At the r2SCAN level, triclinic Mg₄HfSn₄GeF₃₀ (#1) shows a depth of the self-trapped hole's level of 3.22 eV and a hole self-trapping energy of 1.68 eV. According to r2SCAN+rVV10, monoclinic Co₃Ta₂Te₁₀ (#12) has a volume of 25.3 Å³ per atom. At the r2SCAN level, hexagonal manganese monogermanide (#194) shows a density of 6.51 g/cm³, an energy above competing phases of 30 meV/atom, a cohesive energy of 3.68 eV/atom and a states at Fermi level of 0.27 per eV per atom. At the PBEsol level, hexagonal Ta₇Nb₁₂N₂₀ (#187) shows a shear modulus of 223 GPa and a Young's modulus of 550 GPa.